Computed values

r²SCAN gives ZrVTi$_{2}$Ge$_{2}$Si$_{6}$ (space group C2, #5) (on the lattice of HfZrTi2Ge2Si6) an average nearest-neighbor distance of 2.584 Å and a mean distance between the vanadium site and the 10 closest atoms of 2.713 Å.
PBEsol gives Ti3AlC2 (space group P63/mmc) (+1% biaxial strain in the (0001) plane, other dimensions held) an average nearest-neighbor distance of 2.229 Å, a shortest C–neighbor distance in the first coordination shell of 2.071 Å and a distance from carbon to the furthest atom in its first coordination sphere of 2.192 Å.
PBE gives Ga$_{3}$PAs$_{2}$ (space group Imm2, #44) (on the lattice of In3PAs2) an average nearest-neighbor distance of 2.607 Å and a mean distance between the gallium site and the 4 closest atoms of 2.646 Å.
PBEsol gives a sheet of ZrSnS2Se2 (-1% biaxial strain in its plane) an average nearest-neighbor distance of 2.600 Å, a thickness d from the bottommost to the topmost atom of 3.268 Å, a shortest S–neighbor distance in the first coordination shell of 2.543 Å and a distance from sulfur to the furthest atom in its first coordination sphere of 2.634 Å.